We ran r²SCAN on Zr replacing C at the coherent twin interface with (111) twin plane in carbon (C) [Fd-3m, cubic] (defect charge of 0) and found that its Bader charge of Zr at the site nearest the fault plane is 1.83 e, its distance between zirconium and its closest atom, for Zr on the site nearest the fault plane is 1.896 Å, its Bader charge of Zr far from the fault is 1.80 e, its shortest interatomic distance to Zr at a site far from the fault is 1.886 Å and its relaxation volume at a bulk-like site far from the fault plane is 16.3 Å^3.